Simulation summary

| Formula | System | Functional | Remark | ⁶⁷Zn NMR quadrupolar coupling parameter C_Q [MHz] | Electric-field-gradient (EFG) asymmetry η |
|---|---|---|---|---|---|
| InGaZnO₄ quenched into the amorphous state at 3 K ps⁻¹ | Zn atom (bonded to 4 O; 2.42 Å from the defect) (the higher in coupling of 2 such) at interstitial H (charge +1; as a hydroxyl; nearest metals In at 2.3 Å, Zn at 2.4 Å, Zn at 2.4 Å, Ga at 2.7 Å and In at 2.8 Å) | DFT (r2SCAN) | such values missed their lab check; a learned potential made the glass; includes a lasting rearrangement of the glass | 20.2 | 0.48 |